RPBE//rev-vdW-DF2 run on reaction Ni(Me-amd)2* → Ni(Me-amd)* + Me-amd* on Al/Ni-terminated NiAl(110) precovered with 5.5 C2H5 per nm², 1.64 nm² cell, Me-amd: N,N'-dimethylacetamidinate (remark: the layer rearranges into a lower form than its reference; the barrier may be far too high, as the path may not begin at the reactant's lowest pose; counts from the reactant's rearranged layer; the top may be too high, as its layer is in a higher form than the reactant's; the search may have missed a lower arrangement of the layer; the barrier may be far too high, as the top wasn't joined to the reactant; getting through the layer probably has a higher barrier; no saddle, as the path falls straight to the products; the reactant is unbound in this method, so this means little) finished: energy barrier of the proposed pathway from the adsorbed reactant = 4.19 eV